Computed values

DFT (r2SCAN) gives NiY$_2$O$_4$ (I4/mmm) a lattice parameter a of 3.772 Å, a c of 11.76 Å, a mass density of 5.965 g/cm3 and a mean nearest-neighbour (NN) spacing of 2.032 Å. DFT (r2SCAN) predicts that GePb7 (P-43m) has a ΔE$_f$ of 0.20 eV/atom. SevenNet-0 (machine-learned potential) predicts that Zr$_3$Ge$_3$N$_8$ (R3) has a bulk modulus K of 144 GPa. DFT-PBE predicts that Ta$_3$Mn$_5$B$_2$ (P4/mbm) has a largest local magnetic moment (spin contribution) of 0.920 μB. DFT-PBEsol gives Hf3VAlSi3 (Pm) (+1.2% uniaxial strain along [010]) a mean atomic volume of 16.3 Å^3/atom. DFT-PBE gives BaHfS$_3$ (P6$_3$/mmc) a mean atomic volume of 25.7 Å^3/atom. DFT-PBEsol gives ordered InP$_{0.8}$As$_{0.2}$ (R3m) (+6.75% shear strain between [0001] and [1-100]) a strain-induced change in total energy of 9.656 meV per atom and a shear stress component of 1.727 GPa. DFT-PBE predicts that Ba$_2$CoVO$_6$ (Pmm2) has a DOS within ~0.2 eV of E$_F$ of 0.270 states/eV per atom, a near-E$_F$ spin polarization of -55.94 % and a largest local magnetic moment (spin contribution) of 2.314 μB.